compound	system	theory	remark	O 1s core-level binding energy (CLBE, from the surface's pre-adsorption vacuum level, aligned to one measured peak) [eV]	O 1s core-level shift with respect to the substrate line [eV]	O 1s CLS in the initial-state approximation, relative to the substrate peak [eV]	final-state contribution to the O 1s core-level shift relative to the substrate peak [eV]
alpha-quartz SiO2(0001) bearing 9.7 geminal silanol groups per square nanometer	surface O atom (bonded to H and Si, and to Ti of the adsorbate; donating an H bond to O; 0.1 Å above the adsorbate-free surface's top heavy atom; one of 2 alike) beside intact adsorbed TiF4, surface concentration Γ = 0.70 nm⁻²	r²SCAN ΔSCF on r²SCAN+rVV10 geometries	its lab check passed, but had no case like this	538.80	0.79	0.48	0.31